Computed values

Task: estimate the r²SCAN+rVV10 result for a cluster of 5 Sn atoms on a single layer of 1T-SnS2 (most stable of the structures adsorbed flat).
Answer: shortest Sn-Sn distance in the cluster 2.90 Å, distance to the nearest surface S atom 2.50 Å, net atomic charge summed over the cluster, Bader method 1.86 e, net spin magnetization of the cluster by Hirshfeld partitioning 0.0 μ_B and metal–support adhesion energy of the whole cluster, with the free cluster held in its adsorbed shape (positive if bound) 2.93 eV